First-principles data

* Cd3AuCa in I4mm: LDA calculated band gap 0.00 eV
* Cu2La2O5 in Pbam, -1.6% equibiaxial strain in (100): HSE06 calculated band gap 0.00 eV
* Ti3TaCN in Amm2: HSE06 calculated band gap 0.00 eV
* BaMg2AsBi in P3m1, Cm ordering, 50% unlike pairs: HSE06 calculated band gap 1.12 eV
* Pd3PtMg2 in Cmmm, +2.25% (001) biaxial strain, out-of-plane dimension fixed: HSE12s calculated band gap 0.00 eV
* NbSe (niobium monoselenide) in Cmcm: HSE06 calculated band gap 0.00 eV
* MgTi2TaO6 in R3, +1.6% biaxial strain in the (0001) plane: PBEsol calculated band gap 0.00 eV
* Mo2Ti2Nb3 in R-3m: r2SCAN+rVV10 calculated band gap 0.00 eV
* Ba6SiGeO2 in P4/mmm: r²SCAN calculated band gap 0.00 eV
* Ge3Si2C in Cm, +2% equibiaxial strain in (001): GFN1-xTB (tight binding) (remark: doubtful: the gap is so narrow that the bands may be crossed or inverted) calculated band gap 0.11 eV
* C12H12O4 in C2/m: optB88-vdW calculated band gap 4.27 eV
* Cu2KCsC4 in P4/mmm, +1.5% (001) biaxial strain, out-of-plane dimension fixed: HSE06 calculated band gap 3.10 eV
* Au2KCsCl8 in C2, strained +3% in shear between [010] and [001]: WC calculated band gap 1.86 eV
* Ta4Ti4TeSe3 in I4mm, lattice fixed to that of Hf4Ta4TeSe3: HSE06+D3(BJ) calculated band gap 0.00 eV
* NiCo3Nb4 in Amm2: HSE12s calculated band gap 0.00 eV
* CrNaSe2 in P-3m1, at 3 GPa: HSE06 calculated band gap 1.49 eV